First-principles data

formula & symmetry & system & method & remark & result \\
\hline
SnGe₂Si₇C₂ & Cm, No. 8 & - & PBEsol+D3(BJ) & doubtful: it includes the strain energy of another functional's geometry & energy of formation 0.27 eV/atom \\
Mg₂Zn₂Te₃Se & R3m, No. 160 & - & optB88-vdW & doubtful: it includes the strain energy of another functional's geometry & energy of formation -0.72 eV/atom \\
GeSi6 & Cm & neutral Si-on-Ge antisite (site 2 of 2), 42-atom cell & GFN1-xTB (tight binding) & - & theoretical widest gap near the Fermi level 0.476 eV; theoretical gap between filled and empty levels 0.476 eV \\
ZrTiTe₄ & P2/m, No. 10 & 2D sheet, 2 monolayers & LDA & - & work function 5.14 eV \\